Computed values

r2SCAN meta-GGA predicts that Na$_2$Sr$_2$Hg (space group P4/nmm) has an average volume per atom of 38.5 Å³ per atom. HSE06 hybrid DFT predicts that NaAgSe (space group Pnma) has a calculated E$_{gap}$ of 0.83 eV. r2SCAN meta-GGA predicts that Cs2LuF5 (space group Cm) has a calculated density of 5.22 g/cm^3 and a cohesive energy (E$_{coh}$) of 4.88 eV atom⁻¹. r2SCAN meta-GGA gives AcTeS (space group I4/mmm) a calculated E$_{gap}$ of 0.00 eV.